Simulation summary

HSE06 on r2SCAN geometries run on InGaZnO4 in the amorphous state, H atom (of a hydroxyl; nearest O at 0.983 and 1.70 Å; its O has Zn at 1.96 Å (which has 4 O), Zn at 2.14 Å (5 O), Ga at 2.30 Å (6 O)) at interstitial H (charge +1; as a hydroxyl; nearest metals Ga at 2.5 Å, Zn at 2.5 Å, Zn at 2.7 Å, Ga at 2.8 Å and Ga at 3.0 Å) (remark: such values missed their lab check, which had only other elements; a learned potential made the glass; includes a lasting rearrangement of the glass) finished: quadrupole coupling C_Q of ²H = 0.232 MHz, field-gradient asymmetry η = 0.02